At the PBEsol ΔSCF on r2SCAN+rVV10 geometries level, a surface Al atom (bonded to 3 O, and to O of the adsorbate; 0.1 Å below the adsorbate-free surface's top heavy atom) beside intact adsorbed acetylacetone (enol) on bare a-Al2O3 (θ = 0.90 nm⁻²) (remark: one small patch, and a learned potential made the glass; at best metastable, as a reacted form is lower) shows a core-level Al 2p3/2 binding-energy shift (relative to the substrate's own line) of -0.37 eV. According to r2SCAN ΔSCF on r2SCAN+rVV10 geometries, a surface Al atom (bonded to 3 N, and to F of the adsorbate; 0.2 Å below the adsorbate-free surface's top heavy atom; one of 2 alike) beside intact adsorbed hexafluoroacetylacetone (enol) on bare AlN(10-10) (coverage 1.08 per nm²) (remark: its lab check passed, but had no case like this; at best metastable, as a reacted form is lower) has a core-level Al 2p3/2 binding-energy shift (relative to the substrate's own line) of 0.79 eV, an initial-state part of the Al 2p3/2 shift (relative to the substrate's own line) of 0.52 eV and a final-state (screening) part of the Al 2p3/2 shift (relative to the substrate's own line) of 0.27 eV.